Within PBEsol, NiAgIn in F-43m is found to have a B0 of 101 GPa.

ordered Ge₀.₂₅Si₀.₇₅O₂ in #10 was studied in PBEsol, where its B0 equals 277 GPa.

Within PBEsol, TaV₅Pd₄ in #65 (remark: doubtful: it relaxed to a cell whose proportions differ from the given one's by over 8%) is found to have a B0 of 203 GPa.

Mo6RhNi in Pm-3 was studied in PBEsol, where its B0 equals 277 GPa.

Within r2SCAN, NbRuCo₂ in #123 is found to have a B0 of 266 GPa.

CaLaPdZn in F-43m was studied in PBEsol, where its B0 equals 59 GPa.

Within PBEsol, CrHfAs₂ in #164 is found to have a B0 of 123 GPa.

BaCdO₂ in #166 was studied in PBEsol, where its B0 equals 100 GPa.